Calculated properties

At the HSE06 on r²SCAN geometries level, an O atom (bonded to 2 In, 1 Ga and 1 Zn at 1.80 to 2.48 Å) in a-InGaZnO$_{4}$ at a low density of 5.53 g/cm³ (pristine structure from quench run 5) (remark: such values missed their lab check; a learned potential made the glass) shows an electric quadrupole coupling constant C_Q of the O-17 nucleus of 2.88 MHz.